| compound | space group | system | method | remark | result |
|---|---|---|---|---|---|
| TiSi2 | Fddd | free-standing 1.24 nm thick (111) film, with a the shortest axis and c the longest, 20 atomic layers, both faces Si-terminated and cut 0.28 Å above the next Si layer, with 4.4 H atoms/nm² adsorbed in an ordered layer on the top face | RPBE on rescaled r²SCAN geometries | this method missed its lab check on elements' work functions | work function Φ averaged over both faces 4.66 eV |
| intermediate of the gas-phase oxidative addition Ru(acac)2(CO) + N2H4 → Ru(acac)2(NH2)2(CO) | - | singlet, with both the old and the new bonds; acac: acetylacetonate | ωB97M-V//ωB97X-D3(BJ) | not checked against measurements | ΔH(298 K) relative to separated reactants -36.9 kJ/mol |
| tungsten nitride (WN) | Pm-3m | Sb$_{W}$ center | PBEsol on r²SCAN geometries | not checked against measurements | defect formation energy of dissolved Sb, chemical potentials fixed by bulk Sb and bulk W 4.90 eV |
| rutile SnO$_2$ | P4$_2$/mnm | S$_{O}$ center, net magnetization 1 μB (q = +5), 0 μB (q = +4) | DFT (r2SCAN) | one charge is never the lowest (negative U); the same atoms are lower as another defect; it has rearranged away from the named sites; an unsure charge correction; one charge would lose its carrier to a band | configuration coordinate displacement ΔQ for the +5/+4 transition 6.97 amu^½ Å; largest atomic displacement between the +5 and +4 charge states 0.53 angstrom |
| β-Si$_3$N$_4$(0001) with surface densities of 6.0 nm⁻² for NH$_2$ and 6.0 nm⁻² for NH | - | band of the rock of NH2 bonded to Si (mixed with the antisymmetric Si-N stretch of NH bonded to two Si; 2 modes per cell) at the reacting site before the step N-H* + SiH3(NiPr2) → N-SiH3* + HNiPr2, 1.5 nm² per periodic cell | DFT-PBEsol | not checked against measurements; less sure, as it couples to atoms that were held | IR intensity per cell from the dynamic dipole normal to the surface 2.5 km/mol |
| amorphous In-Ga-Zn oxide (In:Ga:Zn = 1:3:2) | - | Ga atom (bonded to 4 O; 3.32 Å from the defect) at interstitial H (charge -1; as H on metal; nearest metals Ga at 1.8 Å, In at 1.9 Å, Ga at 3.1 Å, Ga at 3.3 Å and Ga at 3.3 Å) | DFT (r2SCAN) | not checked against measurements; a learned potential made the glass; usually not the lowest form at this charge; includes a lasting rearrangement of the glass; without the cell's charged background, about 0.2 eV higher per unit of positive charge; with the core hole its sign may differ | Ga 1s binding energy shift in the initial-state approximation, relative to the Ga mean in the pristine film 0.48 eV; initial-state gallium 1s core-electron binding energy minus that of the same atom without the defect -0.07 eV |
| amorphous indium gallium oxide with an atomic In:Ga ratio of 1:5 | - | Ga atom (bonded to 5 O; 2.74 Å from the defect) at interstitial H (charge +1; as a hydroxyl; nearest metals Ga at 2.3 Å, Ga at 2.5 Å, Ga at 2.7 Å, In at 2.9 Å and In at 3.1 Å) | HSE06 on r²SCAN geometries | such values missed their lab check; a learned potential made the glass | gallium-71 quadrupolar coupling C_Q 12.7 MHz |
| bare Si(100), with buckled dimers (p(2×2)) | - | C atom (in C5H5; bonded to H and 2 C; C-C 1.36 to 1.47 Å; one of 2 alike) of the adsorbed product of the step MgCp2 → Mg(C5H5)* + C5H5*, coverage 0.85 per nm² | r²SCAN on r²SCAN+rVV10 geometries | the product may have lower forms; less sure, as electrons probably drifted into a level that the hole pulls down | Bader charge of C with the core hole (hole charge included) -1.22 e; change in adsorbate Bader electron population from the ground state to the core-hole state (overestimates electron transfer) 0.33 |
| amorphous SiO$_2$ with 4.1 OH/nm² | - | band of the C-H stretch of CH2 bonded to C and N (the 3rd highest in wavenumber of 3 such; one mode per cell) at the reacting site after the step O-H* + SiMe3(NC4H8) → O-SiMe2(NC4H8)* + CH4, 1.5 nm² per periodic cell | r²SCAN+rVV10 | not checked against measurements; one small patch, and a learned potential made the glass; the product may have lower forms | IR intensity per cell from the dynamic dipole normal to the surface 21 km/mol |
| aluminum nitride (AlN) | - | Hf$_{Al}$-Y$_{Al}$ associate, charge 0, spin 1/2, about C1 symmetry, nucleus: N with 3 Al at 1.87 to 1.89 Å and 1 Hf at 2.10 Å, 2.1 Å from the atom with the most spin | hybrid DFT (HSE06) | - | ¹⁴N Fermi contact hyperfine constant 11.4 MHz; nitrogen-14 anisotropic hyperfine parameter (A∥ − a)/2 1.61 MHz; e²Qq/h (¹⁴N) -0.92 MHz; asymmetry of the EFG tensor 0.27; N↑ − N↓ in the atom's Voronoi cell 0.034 electrons; PAW-sphere s spin population of the atom 0.004 electrons |
| fully passivated Ge(100)-2×1 with one OH on each dimer atom along one side of the row and one H on each along the other | - | band of the torsion of CH3 bonded to C (mixed with the skeletal bend at N bonded to two C and Hf; skeletal bend at Hf bonded to three N and O; one mode per cell) at the reacting site after the step O-H* + Hf(NEtMe)4 → O-Hf(NEtMe)3* + HNEtMe, 1.3 nm² per periodic cell | DFT-PBEsol | not checked against measurements; the product may have lower forms | IR intensity per cell from the dynamic dipole normal to the surface 7.9 km/mol |
| (110) surface of aluminum, initially bare, with 4.4 bromine atoms added per square nanometer | - | recoil ejection of AlBr from the surface, AlBr kicked as a unit along the outward surface normal, shared ligands included, bound by 7 Al-Al and 1 Br-Al bonds, Al 2.40 Å below the topmost atom, 0.90 nm² supercell, T = 0 K, one 2.917 eV recoil trajectory | r²SCAN molecular dynamics | - | force pulling the AlBr fragment back toward the surface at 23.44 fs 1.32 eV/Å; force pulling the AlBr fragment back toward the surface at 50.71 fs 1.14 eV/Å; force pulling the AlBr fragment back toward the surface at 77.98 fs 0.87 eV/Å; force pulling the AlBr fragment back toward the surface at 116.94 fs 0.72 eV/Å; force pulling the AlBr fragment back toward the surface at 159.8 fs 0.48 eV/Å; force pulling the AlBr fragment back toward the surface at 210.44 fs 0.34 eV/Å |
| freestanding (101)-oriented HfO$_2$ thin film 8 cation layers thick, cut from the ferroelectric orthorhombic Pca2_1 phase | - | polar axis [001], H$_2$O-covered surfaces (3 H$_2$O/36 Å² each) | PBEsol on r²SCAN+rVV10 geometries | not checked against measurements; includes the effect of the field from its faces' net charge; it may have no barrier to the lower form; only metastable | slab energy in excess of the bulk crystal and free H$_2$O at 0 K, divided by the total area of both surfaces -0.026 J m⁻²; relative energy (references: bulk monoclinic P21/c and free H$_2$O, 0 K) 52.5 meV per cation |
| the third intermediate in the aqueous cleavage of the Si-O bond of Si(OH)3-OH by H2PO4⁻ | - | 3 further explicit waters, etchant at 1 mol/L, associative path; at this point: adduct | ωB97M-V/SMD//B3LYP-D4 | - | Si-O Wiberg bond order (bond to the leaving group) 0.34; IAO net charge q(Si) of the central atom 1.88 e; IAO atomic charge on the departing O atom -0.70 e |
| zircon-type ZrSiO$_4$ | - | N$_{O}$-V$_{O}$ associate, charge +2, spin 1/2, about Cs symmetry, nucleus: Zr with 6 O at 2.05 to 2.33 Å and 1 N at 2.23 Å, 2.23 Å from the atom with the most spin | hybrid DFT (HSE06) | the isotropic part is numerically unsure by about 3 MHz; the isotropic part lacks core polarization | A(⁹¹Zr) principal value (smallest in magnitude) 13.2 MHz; zirconium-91 principal hyperfine coupling (intermediate in magnitude) 14.4 MHz; largest-magnitude principal value of the ⁹¹Zr hyperfine tensor 17.1 MHz |
| Cu$_3$Al intermetallic | Pmmn | free-standing 0.74 nm diameter [001] nanowire, transport along the wire at 300 K, repeat unit Al$_4$Cu$_{12}$ (16 atoms), axes chosen so that a is shorter than b | RPBE on rescaled r²SCAN geometries | not checked against measurements | ballistic conductance at E − E$_F$ = -0.2 eV 4.39 G₀; ballistic conductance at E − E$_F$ = -0.1 eV 5.20 G₀; ballistic conductance at E − E$_F$ = +0.1 eV 6.56 G₀; ballistic conductance at E − E$_F$ = +0.2 eV 6.24 G₀ |